Calculations on Ru3Sc7 (space group C2/m) with DFT (r2SCAN) yield a distance between the nearest scandium and ruthenium atoms of 2.59 Å.
Calculations on In2Li2TeSe3 (space group C2) with r2SCAN+rVV10 yield a distance between the nearest lithium and selenium atoms of 2.53 Å, a distance between the nearest indium and selenium atoms of 2.60 Å and a distance between the nearest lithium and tellurium atoms of 2.74 Å.
With DFT (r2SCAN), we obtain for PtGeSi (space group P21/c) a distance between the nearest platinum and silicon atoms of 2.38 Å and a distance between the nearest germanium and silicon atoms of 2.45 Å.
With r2SCAN+rVV10, we obtain for C11H17N5S2 (space group P-1) a distance between the nearest carbon and hydrogen atoms of 1.08 Å, a distance between the nearest carbon and nitrogen atoms of 1.16 Å, a shortest N–N bond length of 1.33 Å, a distance between the nearest nitrogen and sulfur atoms of 1.64 Å and a distance between the nearest carbon and sulfur atoms of 1.77 Å.
With DFT (r2SCAN), we obtain for Ga5Rh6Ge (space group Cmmm) a distance between the nearest rhodium and gallium atoms of 2.59 Å and a distance between the nearest rhodium and germanium atoms of 2.59 Å.
Calculations on CsK4Br5 (space group Immm) with r2SCAN+rVV10 yield a distance between the nearest potassium and bromine atoms of 3.24 Å and a distance between the nearest cesium and bromine atoms of 3.37 Å.
With DFT (r2SCAN), we obtain for U3PbK4O12 (space group Im-3m) a distance between the nearest uranium and oxygen atoms of 1.93 Å, a distance between the nearest lead and oxygen atoms of 2.43 Å and a distance between the nearest potassium and oxygen atoms of 3.08 Å.
With DFT (r2SCAN), we obtain for Cu2LuTbO2Se2 (space group P4mm) a distance between the nearest lutetium and oxygen atoms of 2.19 Å, a distance between the nearest terbium and oxygen atoms of 2.25 Å and a distance between the nearest copper and selenium atoms of 2.50 Å.
Calculations on Ga7Ni2La3 (space group R-3m) with DFT (r2SCAN) yield a distance between the nearest nickel and gallium atoms of 2.44 Å, a shortest Ga–Ga bond length of 2.68 Å, a distance between the nearest lanthanum and nickel atoms of 3.19 Å and a distance between the nearest lanthanum and gallium atoms of 3.23 Å.
Calculations on Sc2BiTl3Te6 (space group C2/m) with r2SCAN+rVV10 yield a distance between the nearest scandium and tellurium atoms of 2.96 Å, a distance between the nearest bismuth and tellurium atoms of 3.10 Å and a distance between the nearest thallium and tellurium atoms of 3.33 Å.
With DFT (r2SCAN), we obtain for NiZnSb2 (space group P-3m1) a distance between the nearest nickel and zinc atoms of 2.55 Å and a distance between the nearest nickel and antimony atoms of 2.66 Å.
With DFT (r2SCAN), we obtain for OsGd3O7 (space group Amm2) a distance between the nearest osmium and oxygen atoms of 1.94 Å and a distance between the nearest gadolinium and oxygen atoms of 2.24 Å.